Simulation summary

With HSE06, we obtain for gadolinium incorporated on the zirconium sublattice (Gd_Zr) in lead zirconate titanate 50/50 in R3m (remark: this charge state isn't settled) a distance from the Gd atom to its nearest neighbour, O (charge +3) of 2.20 Å, a displacement of the Gd atom from the lattice site (charge +3) of 0.16 Å, a distance from the Gd atom to its nearest neighbour, O (charge -1) of 2.15 Å and a displacement of the Gd atom from the lattice site (charge -1) of 0.18 Å. With HSE06 (partly with r2SCAN force constants) + T-matrix and Boltzmann transport, we obtain for oxygen incorporated on the germanium sublattice (O_Ge) in zinc-blende Ge₀.₅Si₀.₅ (ordered supercell, q = -1, 1 unpaired electron, off-site O (interstitial–vacancy-like), no phonon–carrier scattering, 1×10²⁰ cm⁻³) (remark: the same calculation in r2SCAN missed its lab check on dopants that give free carriers; leaves out scattering by the defect's spin or reorientation; from a small supercell, whose images affect the defect strongly; the real, disordered material conducts heat much less well) a reduction of the lattice thermal conductivity at 300 K of 74 % and an added thermal resistivity at 300 K of 22 m K/kW. Calculations on an ordered monolayer of the phosphonic acid C6H2F5O3P (R-PO(OH)2 → RPO3H* + H*, R = pentafluorophenyl, H* on a surface anion) on ZrO₂(1̄11) (monoclinic, clean surface) (areal density 2.25 nm⁻², 1-molecule supercell) with rev-vdW-DF2 (remark: this kind of calculation missed its lab check; such changes were mostly too negative; protons moved, so the layer isn't quite the equation's product) yield a change in work function on coating (the step in the vacuum level, with no band bending) of 0.14 eV. Calculations on the gas-phase protolysis Pt(CH3)2(CO)2 + CH3CH2OH → Pt(CH3CH2O)(CH3)(CO)2 + CH4 with ωB97X-D3(BJ) yield a Pt-C distance (reacting bond in the first reactant) of 2.09 Å, a Pt-C Mayer bond order (reacting bond in the first reactant) of 0.88, a Hirshfeld charge on the Pt in the first reactant of 0.27 e, a H-O distance (reacting bond in the second reactant) of 0.96 Å and a H-O Mayer bond order (reacting bond in the second reactant) of 0.98.